First-principles data

1. FeLiO6Pb2, (010) slab, ~8 Å thick, indexed on the ordered crystal's axes, outermost Pb replaced by Zr: PBEsol+DMFT largest lasting moment of a d shell in the paramagnet 3.695 μB, largest instantaneous moment of a d shell 3.849 μB
2. Ta3Mo2Cr3N4 (P4mm), neutral Ta vacancy (site 3 of 3), 48-atom cell: PBEsol+DMFT largest lasting moment of a d shell in the paramagnet 2.276 μB, largest instantaneous moment of a d shell 2.785 μB
3. SV2 (P4/nmm), 2D slab, layer number N = 1: PBEsol+DMFT largest lasting moment of a d shell in the paramagnet 0.243 μB, largest instantaneous moment of a d shell 1.870 μB, mass enhancement of the quasiparticles 1.290
4. Br4FeLi2 (Cmmm): PBEsol+DMFT largest lasting moment of a d shell in the paramagnet 3.878 μB, largest instantaneous moment of a d shell 3.894 μB
5. 2H-AgNiO2 (P63/mmc): PBEsol+DMFT largest lasting moment of a d shell in the paramagnet 1.089 μB, largest instantaneous moment of a d shell 1.543 μB
6. SrCuW2O8 (P-1): PBEsol+DMFT largest lasting moment of a d shell in the paramagnet 0.865 μB, largest instantaneous moment of a d shell 0.948 μB
7. FeMoV2 (P4/mmm): PBEsol+DMFT largest lasting moment of a d shell in the paramagnet 0.403 μB, largest instantaneous moment of a d shell 1.839 μB
8. CrIrTi2 (P4/mmm), neutral Ti_Ir, 32 atoms per supercell: PBEsol+DMFT largest lasting moment of a d shell in the paramagnet 0.650 μB, largest instantaneous moment of a d shell 2.125 μB
9. O4Sn2Ti (P42/mbc), Mn_Ti, 1/4 substitution: PBEsol+DMFT largest lasting moment of a d shell in the paramagnet 2.945 μB, largest instantaneous moment of a d shell 3.125 μB
10. FeRh2S4 (I41/amd), Br_S, 1/16 substitution: PBEsol+DMFT largest lasting moment of a d shell in the paramagnet 1.425 μB, largest instantaneous moment of a d shell 2.218 μB
11. niobium(IV) oxide (NbO2) (P21/c), (001)-oriented surface, 5.1 Å thick film: PBEsol+DMFT largest lasting moment of a d shell in the paramagnet 0.042 μB, largest instantaneous moment of a d shell 1.433 μB
12. HfMoN6Zr4 (P3m1): PBEsol+DMFT largest lasting moment of a d shell in the paramagnet 0.239 μB, largest instantaneous moment of a d shell 1.699 μB